crystal, method, remark, result
amorphous Si70B30 at 2.232 g/cm³, r2SCAN+rVV10, a learned potential made the glass, elastic modulus (E) 128 GPa; average coordination number 4.42; average distance between bonded atoms 2.173 Å; formation energy per atom (E_form) 0.311 eV/atom; pressure -3.5 GPa
amorphous Sb22Ge14Te64, r2SCAN+rVV10, a learned potential made the glass, mass density 5.731 g/cm3; elastic modulus (E) 21.3 GPa; average coordination number 2.71; average distance between bonded atoms 2.823 Å; formation energy per atom (E_form) 0.0239 eV/atom
glassy ZnO-SnO2-HfO2-In2O3 (molar ratio 40.6:29.2:26:4.2), r2SCAN with HSE06's shift, a learned potential made the glass, index of refraction at 633 nm 2.032
amorphous Si61Al15Mg13B11 oxynitride with 61% N, r2SCAN+rVV10, a learned potential made the glass, mass density 2.798 g/cm3; elastic modulus (E) 166 GPa; average cation coordination number 3.99; average distance between bonded atoms 1.772 Å; formation energy per atom (E_form) -1.77 eV/atom